DFT (r2SCAN) run on Ir4SiP (P4/mmm) finished: wavelength (dip in reflectance) = 500 nm, reflectance (dip in reflectance) = 35 %